1. amorphous Si3N4 surface with 4.3 NH2 nm⁻² and 4.3 NH nm⁻², benzaldehyde adsorbed, 1.16 nm² of surface per supercell: transition-state theory on HSE06-D3(BJ)//r2SCAN+rVV10 (remark: not checked against measurements; one patch of a glass that a learned potential made; the slab has a lower form) Arrhenius E_des for intact molecular desorption at 250 °C 0.77 eV, log10 of the rate constant for non-dissociative desorption in s⁻¹ at 150 °C 8.0, log10 of the rate constant for non-dissociative desorption in s⁻¹ at 250 °C 9.8, log10 of the rate constant for non-dissociative desorption in s⁻¹ at 350 °C 11.0, log10 of the rate constant for non-dissociative desorption in s⁻¹ at 450 °C 11.8
2. non-crystalline SiO2 with 4.1 surface OH groups per square nanometer, tetrakis(tert-butoxo)hafnium adsorbed on a full inhibitor layer of trimethoxy(propyl)silane (bound by Si(nPr)(OMe)3 + H* → SiC5H13O2* + CH4O; 2.8 per nm²), less one molecule per cell,, 1.45 nm² of surface per supercell: transition-state theory on ωB97M-V//r2SCAN+rVV10 (remark: not checked against measurements; crowded by its periodic images; one patch of a glass that a learned potential made; the slab has a lower form; with estimated vibrations) Arrhenius E_des for intact molecular desorption at 250 °C 1.03 eV, log10 of the rate constant for non-dissociative desorption in s⁻¹ at 150 °C 8.5, log10 of the rate constant for non-dissociative desorption in s⁻¹ at 250 °C 10.9, log10 of the rate constant for non-dissociative desorption in s⁻¹ at 350 °C 12.5
3. bare Ru(0001), MoCl5 adsorbed on a full inhibitor layer of acetylacetone (enol) (bound by Hacac → C5H7O2* + ½ H2; 2.5 per nm²), 1.57 nm² cell: transition-state theory on optB88-vdW//r2SCAN+rVV10 (remark: not checked against measurements; it binds more strongly between the inhibitors; the adsorbed precursor is ionized, so this holds only at about one per cell; with estimated vibrations) Arrhenius E_des for intact molecular desorption at 400 °C 1.64 eV, log10 of the rate constant for non-dissociative desorption in s⁻¹ at 250 °C 1.0, log10 of the rate constant for non-dissociative desorption in s⁻¹ at 400 °C 4.6, log10 of the rate constant for non-dissociative desorption in s⁻¹ at 550 °C 6.8
4. clean tungsten (110) surface, (cyclopentadienyl)trimethoxohafnium adsorbed on a full inhibitor layer of aniline (bound by aniline → C6H6N* + ½ H2; 2.0 per nm²), 1.48 nm² of surface per supercell: transition-state theory on optB88-vdW//r2SCAN+rVV10 (remark: not checked against measurements; with estimated vibrations) Arrhenius E_des for intact molecular desorption at 250 °C 1.07 eV, log10 of the rate constant for non-dissociative desorption in s⁻¹ at 150 °C 5.6, log10 of the rate constant for non-dissociative desorption in s⁻¹ at 250 °C 8.0, log10 of the rate constant for non-dissociative desorption in s⁻¹ at 350 °C 9.7
5. non-crystalline Al2O3 with 7.2 surface OH groups per square nanometer, B2H6 adsorbed, 1.11 nm² of surface per supercell: transition-state theory on HSE06-D3(BJ)//r2SCAN+rVV10 (remark: not checked against measurements; includes a surface proton's move; one patch of a glass that a learned potential made; the slab has a lower form) Arrhenius E_des for intact molecular desorption at 250 °C 0.45 eV, log10 of the rate constant for non-dissociative desorption in s⁻¹ at 150 °C 9.7, log10 of the rate constant for non-dissociative desorption in s⁻¹ at 250 °C 10.8, log10 of the rate constant for non-dissociative desorption in s⁻¹ at 350 °C 11.5, log10 of the rate constant for non-dissociative desorption in s⁻¹ at 450 °C 11.9
6. TiN(100) (clean surface), MoF6 adsorbed on a full inhibitor layer of butanethiol (bound by BuSH → C4H9S* + ½ H2; 5.6 per nm²), 1.78 nm² of surface per supercell: transition-state theory on rev-vdW-DF2//r2SCAN+rVV10 (remark: not checked against measurements; its electronic state is in doubt; the adsorbed precursor is ionized, so this holds only at about one per cell; the reference layer relaxed to a lower form; with estimated vibrations) Arrhenius E_des for intact molecular desorption at 400 °C 0.60 eV, log10 of the rate constant for non-dissociative desorption in s⁻¹ at 250 °C 9.5, log10 of the rate constant for non-dissociative desorption in s⁻¹ at 400 °C 10.9, log10 of the rate constant for non-dissociative desorption in s⁻¹ at 550 °C 11.6
7. clean molybdenum (110) surface, MoOCl4 adsorbed on a full inhibitor layer of acetic acid (bound by AcOH → C2H3O* + O* + ½ H2; 3.9 per nm²), less one molecule per cell,, 1.54 nm² of surface per supercell: transition-state theory on r2SCAN+rVV10 (remark: not checked against measurements; with estimated vibrations) Arrhenius E_des for intact molecular desorption at 400 °C 3.73 eV, log10 of the pre-exponential for desorption of the adsorbed molecule without reaction, in s⁻¹, at 400 °C 17.6, log10 of the rate constant for non-dissociative desorption in s⁻¹ at 250 °C -18.4, log10 of the rate constant for non-dissociative desorption in s⁻¹ at 400 °C -10.4, log10 of the rate constant for non-dissociative desorption in s⁻¹ at 550 °C -5.3
8. non-crystalline HfO2 with 6.7 surface OH groups per square nanometer, (cyclopentadienyl)tris(dimethylamido)hafnium adsorbed on a full inhibitor layer of hexanethiol (bound by HexSH + OH* → C6H13S* + H2O; 4.2 per nm²), less one molecule per cell,, 1.19 nm² of surface per supercell: transition-state theory on optB88-vdW//r2SCAN+rVV10 (remark: not checked against measurements; one patch of a glass that a learned potential made; the reference layer relaxed to a lower form; with estimated vibrations) Arrhenius E_des for intact molecular desorption at 250 °C 1.15 eV, log10 of the rate constant for non-dissociative desorption in s⁻¹ at 150 °C 5.4, log10 of the rate constant for non-dissociative desorption in s⁻¹ at 250 °C 8.1, log10 of the rate constant for non-dissociative desorption in s⁻¹ at 350 °C 9.8